Calculated properties

1. PbCdSn2Te4 (space group P2/m): r²SCAN lattice constant a 7.734 Å, lattice constant b 4.499 Å, lattice constant c 7.787 Å
2. SnS2 (space group Fd-3m), Au substituting for Sn, 12.5% Au: r²SCAN lattice constant a 10.40 Å, mean distance from the doped site to its 6 nearest neighbours 2.513 Å, change in volume per atom -0.951 %
3. Sb2Te3, Pb_Sb in a sheet, 12.5% Pb substitution: r²SCAN height between the outermost atoms 7.440 Å, mean distance from the doped site to its 6 nearest neighbours 3.185 Å, change in area per atom 0.028 %
4. SrRhAs (space group P63/mmc), (11-20) surface, 6.2 Å film: r²SCAN+SOC density of states within about 0.2 eV of the Fermi level 0.583 states/eV per atom
5. MnFe3Co (space group Imm2), (110) surface, 4.0 Å film: PBEsol (remark: doubtful) density of states within about 0.2 eV of the Fermi level 1.285 states/eV per atom, spin polarisation near the Fermi level -18.99 %, largest spin moment on one atom 2.855 μB
6. Ag3SnSe4 (space group I-42m), Cu_Ag (site 2 of 2), 1/12 substitution: N12 substitution energy -0.26 eV
7. Cu2MnSiSe4 (space group I-42m), neutral Vac_Cu, supercell size: 32 atoms: r²SCAN mean outward shift of the defect site's first shell of neighbours -0.098 Å, largest shift of a host atom 0.113 Å
8. Pd4Au3, (001) film, roughly 10 Å in thickness, a {110} face of the cubic parent, outermost palladium substituted with nickel: r²SCAN magnetic moment 0.35 μB/atom
9. Hf4PtAu7Al4 (space group F-43m), far configuration: r²SCAN-L density of states within about 0.4 eV of the Fermi level 0.306 states/eV per atom
10. Rb2TeO2F4 (space group I4/m), neutral Vac_F, supercell size: 36 atoms, reference: pure elements: SevenNet-0 (machine-learned potential) formation energy 3.47 eV
11. RhAg2F8(100) (space group C2/m), 14.5 Å slab: HISS largest spin moment on one atom 0.744 μB
12. AuAg14Zn (space group Amm2), neutral H_i, supercell size: 32 atoms, reference: pure elements: PBEsol formation energy 0.52 eV